Computed values

CuHgInTe3 (C2221), temperature: 300, mass of: Hg, mass: 89.2 | Boltzmann equation in r2SCAN, with Hg's mass set to 89.2 (remark: without scattering by electrons) | b-direction κ_ph at room temperature from the Peierls–Boltzmann equation at the r²SCAN level, with one element assigned a different atomic mass 2.72 W/(m K) | r²SCAN Boltzmann transport lattice thermal conductivity κ_lat along c at room temperature with an artificial mass for one element 2.81 W/(m K)
CaLuMn4Si4 (P4/mmm) | r²SCAN | magnetic moment per atom 0.00 μ_B/atom
Mg2Co3O8 (C2/m) | r²SCAN | ΔE_f -1.69 eV atom⁻¹
ZrBe2 (P6/mmm) | r²SCAN | compression modulus 123 GPa